Compound  System  Functional  Remark  Result
a free-standing (110) film of 8 cation layers cut from tetragonal (P42/nmc) Hf0.5Zr0.5O2  indexed on a 3.6 × 3.6 × 5.2 Å cell, Hf and Zr in alternate planes, with 2 H2O taken up on each face per 26 Å² cell  one-shot HSE06 on r²SCAN+rVV10 orbitals and geometries  this method missed its lab check; it may have no barrier to the lower form; sensitive to the arrangement of H; only metastable; the k-mesh can miss a band edge  average bulk-referenced IP of the two surfaces 6.74 eV
gaseous CH3CHO  10 Pa diluted in 100 Pa N2  unimolecular rate theory on r²SCAN-D4//PBE0-D3(BJ)  the same calculation in ωB97M-V missed its lab check on main-group rates; faster routes may be missing  log10 of an upper bound on the total one-step unimolecular decomposition rate in s⁻¹ at 100 °C -29.6; log10 of an upper bound on the total one-step unimolecular decomposition rate in s⁻¹ at 200 °C -20.2; log10 of an upper bound on the total one-step unimolecular decomposition rate in s⁻¹ at 300 °C -14.1; log10 of an upper bound on the total one-step unimolecular decomposition rate in s⁻¹ at 400 °C -9.9; temperature where the upper bound to the summed rate of one-step unimolecular decomposition pathways equals 0.01 s⁻¹ 745 °C